Calculated properties

r2SCAN predicts that a Zn atom (bonded to 4 O at 1.87 to 2.14 Å) in reduced-density amorphous InGaZnO4 (ρ = 5.53 g cm⁻³) (defect-free, melt-quenched sample 6) (remark: such values missed their lab check; a learned potential made the glass) has a C_Q(⁶⁷Zn) of 45.3 MHz and a quadrupolar asymmetry of 0.63.